Formula; Symmetry; Theory; Remark; Energy of formation [eV/atom]
Cs₄PbCl₆; R3̄c, rhombohedral; DFT-PBE; -; -1.81
Ni4GeSi3; Pm; DFT-r2SCAN; -; -0.41
AuPTeI; Pmc2₁, orthorhombic; DFT (LDA); doubtful: it includes the strain energy of another functional's geometry; -0.02
Sn3Si5; P-43m; PW91; doubtful: it includes the strain energy of another functional's geometry; 0.15
Fe₂CoNi; P4/mmm, tetragonal; DFT-PBEsol; -; 0.01
SnSi₄Ge₁₁; Pm, monoclinic; DFT-PBEsol; -; 0.04
C₂Si₃; Cm, monoclinic; DFT-PBE; -; 0.51
TlSrI₃; Cmcm, orthorhombic; AM05; -; -1.58